Computed values

Q: What does PBE0-D3(BJ)//ωB97X-D3(BJ) give for the gas-phase dissociative electron attachment e⁻ + SiH3(NHMe) → SiH3 + NHMe⁻ (remark: not checked against measurements)?
A: The thermochemical onset at 0 K is 3.60 eV.

Task: estimate the r2SCAN meta-GGA result for interstitial N in LaSi2 (space group I41/amd) (remark: another form has nearly the same energy).
Answer: ΔV_rel, 216-site supercell 11.4 Å³, shortest defect–Si distance 1.74 Å and Bader charge on the N point-defect atom -1.92 e